{"compound": "C(100)-(2×1):H diamond with one H per dimer C", "system": "etch step (*C)2(*CH)CH + HF(g) → (*C)(*CH)CHF + *CH (HF breaking the C-C back bond), 1.01 nm² supercell", "method": "transition-state theory on HSE06-D3(BJ)//r2SCAN+rVV10 with a ωB97M-V cluster correction", "remark": "r2SCAN+rVV10 missed its lab check on barriers", "log10 of the reaction rate per free site in s⁻¹ from the gas phase at 1 Torr and 25 °C": -76.8, "log10 of the reaction rate per free site in s⁻¹ from the gas phase at 1 Torr and 250 °C": -42.7, "log10 of the reaction rate per free site in s⁻¹ from the gas phase at 1 Torr and 600 °C": -24.5, "log₁₀[k(25 °C)/s⁻¹] for reaction from the adsorbed complex": -70.3}
{"compound": "otherwise H-covered AlN(0001)", "system": "reaction In(CH3)3(g) + NH2* → NH(In(CH3)2)* + CH4(g) (exchange with a surface group; the two bonds swap partners) at a surface Al atom, H on three top atoms in four, a neighbouring Al bears H, 1.00 nm² cell", "method": "transition-state theory on rev-vdW-DF2//r2SCAN+rVV10", "remark": "not checked against measurements; a lower path may exist; other bonds change too; the surface rearranged as it relaxed", "log10 of the reaction rate per free site in s⁻¹ from the gas at 1 Torr and 1100 °C": -0.6, "log10 of the reaction rate per free site in s⁻¹ from the gas at 1 Torr and 1350 °C": -0.3, "log10 of the reaction rate per free site in s⁻¹ from the gas at 1 Torr and 1600 °C": -0.1}
{"compound": "H/Ge(111)", "system": "reaction GeH3SiH3(g) + H* → GeH3* + SiH4(g) (exchange with a surface group; the molecule's Ge atom gives one of its own H atoms to the leaving group, and takes the surface's) at a surface Ge atom, surface cell area 1.25 nm²", "method": "transition-state theory on ωB97M-V//r2SCAN+rVV10", "remark": "not checked against measurements", "log10 of the reaction rate per free site in s⁻¹ from the gas at 1 Torr and 300 °C": -8.9, "log10 of the reaction rate per free site in s⁻¹ from the gas at 1 Torr and 400 °C": -7.1, "log10 of the reaction rate per free site in s⁻¹ from the gas at 1 Torr and 500 °C": -5.7, "lg(k/s⁻¹), adsorbed state → TS, at 300 °C": -0.6, "lg(k/s⁻¹), adsorbed state → TS, at 400 °C": 1.4, "lg(k/s⁻¹), adsorbed state → TS, at 500 °C": 3.0}
{"compound": "hydroxylated α-cristobalite SiO₂(101) (single silanols, 4.9 OH/nm²)", "system": "reaction O-SiHCl2* + NH3 → O-SiCl2(NH2)* + H2 (co-reactant's ligand exchange; following O-H* + SiHCl3 → O-SiHCl2* + HCl; the grafted Si is bonded to one O of the surface), 1.63 nm² surface cell", "method": "transition-state theory on rev-vdW-DF2//r2SCAN+rVV10", "remark": "r2SCAN+rVV10 missed its lab check on barriers", "log10 of the reaction rate per free site (s⁻¹) from the gas phase at 1 Torr and 100 °C": -7.8, "log10 of the reaction rate per free site (s⁻¹) from the gas phase at 1 Torr and 200 °C": -6.0, "log10 of the reaction rate per free site (s⁻¹) from the gas phase at 1 Torr and 300 °C": -4.8, "log10 of the reaction rate per free site (s⁻¹) from the gas phase at 1 Torr and 400 °C": -3.9, "log10(k_f/s⁻¹) at 100 °C starting from the adsorbed pre-reaction complex": -4.0, "log10(k_f/s⁻¹) at 200 °C starting from the adsorbed pre-reaction complex": -0.6}
{"compound": "Si(100)-(2×1), with one H on each dimer atom", "system": "etch step (*Si)SiBr3 + Br(g) → *Si• + SiBr4(g) (Br• breaking the last Si-Si back bond; once the site has reacted with 2 HBr), 1.18 nm² cell", "method": "transition-state theory on rev-vdW-DF2//r2SCAN+rVV10", "remark": "r2SCAN+rVV10 missed its lab check on barriers; a barrierless path may exist; semilocal DFT tends to lower or remove radicals' barriers; the path was followed in a higher electronic state; without the halogen atom's spin-orbit coupling", "log10 of the reaction rate per free site (s⁻¹) from the gas at 1 Torr and 250 °C": 3.9, "log10 of the reaction rate per free site (s⁻¹) from the gas at 1 Torr and 600 °C": 4.0}
{"compound": "4H-SiC(112̄0) (rest of the surface covered with H)", "system": "reaction SiH2(g) + CH3* → CH2(SiH3)* (insertion in a surface bond) at a surface Si atom, one C neighbour carrying H, 1.07 nm² slab cell", "method": "transition-state theory on HSE06-D3(BJ)//r2SCAN+rVV10", "remark": "not checked against measurements", "log10 of the reaction rate per free site (s⁻¹) from the gas phase at 1 Torr and 1100 °C": 1.8, "log10 of the reaction rate per free site (s⁻¹) from the gas phase at 1 Torr and 1350 °C": 2.1, "log10 of the reaction rate per free site (s⁻¹) from the gas phase at 1 Torr and 1600 °C": 2.3, "log10(k_f/s⁻¹) at 1100 °C starting from the adsorbed pre-reaction complex": 9.8, "log10(k_f/s⁻¹) at 1350 °C starting from the adsorbed pre-reaction complex": 10.2}
{"compound": "CaF₂(111)", "system": "ligand transfer F* + SiCl2(CH3)2 → Cl* + SiFCl(CH3)2, which hands Cl to a top Ca atom (originally bonded to 7 F), surface unit cell of 1.52 nm²", "method": "transition-state theory on rev-vdW-DF2//r2SCAN+rVV10", "remark": "r2SCAN+rVV10 missed its lab check on barriers; a lower path may exist", "log10 of the reaction rate per free site (s⁻¹) from the gas at 1 Torr and 150 °C": -3.4, "log10 of the reaction rate per free site (s⁻¹) from the gas at 1 Torr and 250 °C": -2.8, "log10 of the reaction rate per free site (s⁻¹) from the gas at 1 Torr and 350 °C": -2.3, "log10 of the rate coefficient in s⁻¹ for crossing the activation barrier from the adsorbed state, 150 °C": 4.9, "log10 of the rate coefficient in s⁻¹ for crossing the activation barrier from the adsorbed state, 250 °C": 6.2, "log10 of the rate coefficient in s⁻¹ for crossing the activation barrier from the adsorbed state, 350 °C": 7.1}
{"compound": "InAs (001) (beta2(2x4) reconstruction, otherwise clean)", "system": "reaction H2(g) + CH3* → H* + CH4(g) (exchange with a surface group; the molecule's H atom bonds to the surface group's C atom, and the rest of the molecule stays on the surface) at a surface In atom at the trench's edge, neighbouring As atom carrying H, lateral cell area 2.96 nm²", "method": "transition-state theory on HSE06-D3(BJ)//r2SCAN+rVV10", "remark": "not checked against measurements", "log10 of the reaction rate per free site in s⁻¹ from the gas at 1 Torr and 400 °C": -6.9, "log10 of the reaction rate per free site in s⁻¹ from the gas at 1 Torr and 550 °C": -5.1, "log10 of the reaction rate per free site in s⁻¹ from the gas at 1 Torr and 700 °C": -3.9}
{"compound": "clean GaSb(110)", "system": "etch step *Ga + *SbH2 + HF(g) → *Ga-F + SbH3(g) (HF turning SbH2 into SbH3; once the site has reacted with 2 HF), surface unit cell of 1.58 nm²", "method": "transition-state theory on HSE06-D3(BJ)//r2SCAN+rVV10", "remark": "not checked against measurements; a higher saddle may lie on the way; the products lie above the transition state; the reference surface relaxed to a lower form", "log10 of the reaction rate per free site (s⁻¹) from the gas at 1 Torr and 25 °C": -6.1, "log10 of the reaction rate per free site (s⁻¹) from the gas at 1 Torr and 250 °C": -2.6, "log10 of the reaction rate per free site (s⁻¹) from the gas at 1 Torr and 600 °C": -0.5, "log10 of the rate coefficient in s⁻¹ for crossing the activation barrier from the adsorbed state, 25 °C": -3.5, "log10 of the rate coefficient in s⁻¹ for crossing the activation barrier from the adsorbed state, 250 °C": 3.1, "log10 of the rate coefficient in s⁻¹ for crossing the activation barrier from the adsorbed state, 600 °C": 6.6}
{"compound": "β-Si₃N₄(0001) slab covered with 6.0 F/nm² and 6.0 NH/nm²", "system": "etch step (*N)2SiF2 + HCl(g) → (*N)SiClF2 + *NH (HCl breaking the Si-N back bond; once the site has reacted with 1 HF; the site also has a dative bond to *NH2), 1.50 nm² supercell", "method": "transition-state theory on HSE06-D3(BJ)//r2SCAN+rVV10", "remark": "r2SCAN+rVV10 missed its lab check on barriers", "log10 of the reaction rate per free site in s⁻¹ from the gas phase at 1 Torr and 25 °C": -31.1, "log10 of the reaction rate per free site in s⁻¹ from the gas phase at 1 Torr and 250 °C": -17.0, "log10 of the reaction rate per free site in s⁻¹ from the gas phase at 1 Torr and 600 °C": -9.4, "log₁₀[k(25 °C)/s⁻¹] for reaction from the adsorbed complex": -26.9, "log₁₀[k(250 °C)/s⁻¹] for reaction from the adsorbed complex": -10.6, "log₁₀[k(600 °C)/s⁻¹] for reaction from the adsorbed complex": -2.0}
{"compound": "Ag(111) clean surface", "system": "reaction H2 → H* + H* (dissociative adsorption), surface cell area 1.15 nm²", "method": "transition-state theory on rev-vdW-DF2//r2SCAN+rVV10", "remark": "r2SCAN+rVV10 missed its lab check on barriers", "log10 of the reaction rate per free site in s⁻¹ from the gas at 1 Torr and 100 °C": -10.1, "log10 of the reaction rate per free site in s⁻¹ from the gas at 1 Torr and 200 °C": -7.0, "log10 of the reaction rate per free site in s⁻¹ from the gas at 1 Torr and 300 °C": -5.0, "log10 of the reaction rate per free site in s⁻¹ from the gas at 1 Torr and 400 °C": -3.6}
{"compound": "clean (110) face of AlSb", "system": "reaction Si2H6(g) → SiH3* + SiH3* (dissociative adsorption; SiH3 goes to the Sb atom and SiH3 to the Al atom) at two bonded surface atoms (bare Al and bare Sb), surface cell area 1.61 nm²", "method": "transition-state theory on r2SCAN+rVV10", "remark": "this method missed its lab check on barriers", "log10 of the reaction rate per free site in s⁻¹ from the gas at 1 Torr and 400 °C": -4.3, "log10 of the reaction rate per free site in s⁻¹ from the gas at 1 Torr and 550 °C": -3.2, "log10 of the reaction rate per free site in s⁻¹ from the gas at 1 Torr and 700 °C": -2.3, "lg(k/s⁻¹), adsorbed state → TS, at 400 °C": 2.2, "lg(k/s⁻¹), adsorbed state → TS, at 550 °C": 4.1, "lg(k/s⁻¹), adsorbed state → TS, at 700 °C": 5.5}
{"compound": "GaF3(01-12) at its fivefold site", "system": "ligand transfer F* + BCl3 → Cl* + BFCl2, which hands Cl to a top Ga atom (originally bonded to 5 F; already with 2 Cl in place of as many F), 2.01 nm² cell", "method": "transition-state theory on RPBE//r2SCAN+rVV10", "remark": "r2SCAN+rVV10 missed its lab check on barriers; a higher saddle may lie on the way; other bonds change too; the saddle covers only a later part of the step", "log10 of the reaction rate per free site (s⁻¹) from the gas at 1 Torr and 150 °C": -15.9, "log10 of the reaction rate per free site (s⁻¹) from the gas at 1 Torr and 250 °C": -12.7, "log10 of the reaction rate per free site (s⁻¹) from the gas at 1 Torr and 350 °C": -10.4}
{"compound": "bare Si0.5Ge0.5(100), with buckled dimers (p(2×2))", "system": "etch step CH2F2(g) → CH2F (on 1 Ge) + F (on 1 Si) (CH2F2 breaking its C-F bond), 1.22 nm² cell", "method": "transition-state theory on r2SCAN+rVV10", "remark": "not checked against measurements; one random arrangement of the alloy", "log10 of the reaction rate per free site in s⁻¹ from the gas phase at 1 Torr and 25 °C": 1.9, "log10 of the reaction rate per free site in s⁻¹ from the gas phase at 1 Torr and 250 °C": 1.7, "log10 of the reaction rate per free site in s⁻¹ from the gas phase at 1 Torr and 600 °C": 1.9, "log₁₀[k(25 °C)/s⁻¹] for reaction from the adsorbed complex": 7.9, "log₁₀[k(250 °C)/s⁻¹] for reaction from the adsorbed complex": 9.4, "log₁₀[k(600 °C)/s⁻¹] for reaction from the adsorbed complex": 10.2}
{"compound": "clean InP(111)A-2×2", "system": "reaction Sb(CH3)3(g) → Sb(CH3)2* + CH3* (dissociative adsorption; Sb(CH3)2 goes to the P atom and CH3 to the In atom) at two bonded surface atoms (bare In and bare P), 1.80 nm² cell", "method": "transition-state theory on HSE06-D3(BJ)//r2SCAN+rVV10", "remark": "r2SCAN+rVV10 missed its lab check on barriers; a higher saddle may lie on the way; a spin crossing wasn't calculated; its electronic state is in doubt; the path was followed in a higher electronic state", "log10 of the reaction rate per free site in s⁻¹ from the gas at 1 Torr and 400 °C": -6.3, "log10 of the reaction rate per free site in s⁻¹ from the gas at 1 Torr and 550 °C": -5.0, "log10 of the reaction rate per free site in s⁻¹ from the gas at 1 Torr and 700 °C": -4.1, "lg(k/s⁻¹), adsorbed state → TS, at 400 °C": -1.4, "lg(k/s⁻¹), adsorbed state → TS, at 550 °C": 1.1, "lg(k/s⁻¹), adsorbed state → TS, at 700 °C": 2.7}
{"compound": "5-coordinate surface site on α-AlF₃(011̄2)", "system": "ligand transfer F* + SiBr4 → Br* + SiFBr3, which hands Br to a top Al atom (originally bonded to 5 F), surface unit cell of 1.92 nm²", "method": "transition-state theory on rev-vdW-DF2//r2SCAN+rVV10", "remark": "r2SCAN+rVV10 missed its lab check on barriers; the products lie above the transition state", "log10 of the reaction rate per free site (s⁻¹) from the gas at 1 Torr and 150 °C": 1.2, "log10 of the reaction rate per free site (s⁻¹) from the gas at 1 Torr and 250 °C": 0.9, "log10 of the reaction rate per free site (s⁻¹) from the gas at 1 Torr and 350 °C": 0.8, "log10 of the rate coefficient in s⁻¹ for crossing the activation barrier from the adsorbed state, 150 °C": 9.4, "log10 of the rate coefficient in s⁻¹ for crossing the activation barrier from the adsorbed state, 250 °C": 10.0, "log10 of the rate coefficient in s⁻¹ for crossing the activation barrier from the adsorbed state, 350 °C": 10.4}